Simulation summary

## HfO2 [Pca2_1], uniaxial [010] strain of -1%
HSE06+BSE results
RI at 589 nm (incl. excitons): 2.252
measured: unstrained HfO2 (phase not stated): refractive index = 1.95 (infrared)